Simulation summary

Formula	Case	Functional	Remark	Distance to the nearest surface Si atom [angstrom]	Metal–support adhesion energy of the whole cluster, with the free cluster held in its adsorbed shape (positive if bound) [eV]
4-atom Ni cluster on CH₃-terminated Si(111), with one CH₃ per top-layer Si atom	lowest-energy 3D or upright configuration	r²SCAN+rVV10	an atom lies within the surface; the lowest form lies wholly beneath the top layer	2.25	12.65